When TlSrHg2 (Fm-3m) is calculated with PBEsol, the density is 10.79 g/cm³, the mean distance to the nearest neighbour is 3.260 Å, the lattice constant a is 7.528 Å and the mean distance from the Tl site to its 8 nearest neighbours is 3.260 Å.
When Cd3MnTe4 (Pmm2) ((001) biaxial strain, ε∥ = +4.5%, ε⊥ = 0) is calculated with r2SCAN+rVV10, the mean electron mass is 0.12 electron masses.
When K2VNbO6 (P4/mmm) is calculated with PBEsol, the density is 4.468 g/cm³, the mean distance to the nearest neighbour is 2.075 Å, the lattice constant a is 3.906 Å, the lattice constant c is 7.747 Å and the mean distance from the V site to its 6 nearest neighbours is 1.924 Å.
We ran PET-OMAD-S (machine-learned potential) on SrHfPt2 (Amm2) and found that its lowest optical phonon at the zone centre (negative if imaginary) is 62.80 cm⁻¹.
We ran revPBE+D3(BJ) on hcp lanthanum ((0001) biaxial strain, ε∥ = +1.6%, ε⊥ = 0) and found that its density of states within about 0.2 eV of the Fermi level is 1.829 states/eV per atom, its mean Fermi velocity is 3.697 10⁵ m/s, its energy relative to the unstrained cell is 4.136 meV/atom and its mean in-plane stress, positive in tension is 0.959 GPa.
When ordered Al0.5Ga1.5O3 (R3) (using the Sc3AlO6 cell parameters) is calculated with LDA, the hole mass (harmonic mean over directions) is 1.601 m_e.
When an isolated sheet of ordered Sb2Se2.5S0.5 (uniaxial strain of +0.8% in the sheet plane, transverse to the shortest primitive vector) is calculated with PET-OMat-S (machine-learned potential), the energy relative to the unstrained cell is 0.110 meV/atom and the uniaxial stress, positive in tension is 0.118 N/m.
When FeCoPdCu (Pmmm) is calculated with BLYP, the calculated band gap is 0.00 eV.
We ran PBE on Li2SbNbO6 (Amm2) (remark: without LO-TO splitting) and found that its top optical phonon is 849 cm⁻¹.
When Sr2ZrSnO6 (I4/m) (under biaxial strain of +0.75% in the (001) plane) is calculated with rigid-ion Morse (force field), the volume is 13.9 Å³ per atom.
We ran r²SCAN on Ta2MoVC4 (R-3m) (+0.5% biaxial strain in the (0001) plane) and found that its calculated band gap is 0.00 eV.
When Ba2CaWO6 (I4/m) (+2.4% biaxial strain in the (110) plane) is calculated with PBEsol, the mean electron mass is 0.84 electron masses.
When Al3NPAs (P3m1) (under biaxial strain of +2% in the (0001) plane) is calculated with PBEsol (remark: without LO-TO splitting), the top optical phonon is 665 cm⁻¹.
We ran LDA on an isolated sheet of ZrSnS4 (using the ZrSnSe4 cell parameters) and found that its ionization potential is 6.78 eV.
When ordered Ge0.5Si0.5O2 (I41md) is calculated with PBEsol, the volume is 8.6 Å³ per atom.
We ran PET-MAD-S 1.6 (machine-learned potential) on Sc5InN6 (P4/mmm) and found that its bulk modulus is 195 GPa.